Computed values

Calculations on an O atom (bonded to 1 In and 2 Ga; 3.29 Å from the defect) at an O vacancy (charge +2; the missing O was bonded to 1 In, 1 Ga and 1 Zn; nearest metals Zn at 1.9 Å, In at 2.2 Å, Zn at 2.5 Å, Ga at 3.1 Å and Zn at 3.4 Å) in a-InGaZnO₄ (cooling rate 270 K/ps) with r2SCAN meta-GGA (remark: such values missed their lab check; a learned potential made the glass; includes a lasting rearrangement of the glass; the sign means little, as η is near 1) yield a ¹⁷O quadrupolar coupling constant C_Q of 4.49 MHz and an asymmetry parameter of the nuclear quadrupole interaction of 0.91.